At the MACE-MPA-0 (machine-learned potential) level, rhombohedral BaZn<sub>2</sub>Al (R3m) shows a Voigt–Reuss–Hill shear modulus of 22.80 GPa, a Young's modulus (Voigt–Reuss–Hill average) of 57.61 GPa, a second-order elastic constant C<sub>11</sub> of 82.95 GPa, a second-order elastic constant C<sub>12</sub> of 27.65 GPa, a second-order elastic constant C<sub>13</sub> of 21.83 GPa and a second-order elastic constant C<sub>33</sub> of 61.53 GPa.
At the PET-MAD-S 1.6+D3(BJ) (machine-learned potential) level, triclinic CuInSnTeSe<sub>3</sub> (P1) shows a Voigt–Reuss–Hill shear modulus of 17.84 GPa, a Young's modulus (Voigt–Reuss–Hill average) of 45.74 GPa, a highest Gamma-point phonon wavenumber of the calculated cell of 221.5 1/cm, a mixing enthalpy with respect to I-4 CuInSnTe<sub>4</sub> and I-4 CuInSnSe<sub>4</sub> of 6.635 meV atom⁻¹, a VRH Poisson's ratio of 0.282 and a v<sub>L</sub> (polycrystal) of 3.218 km/s.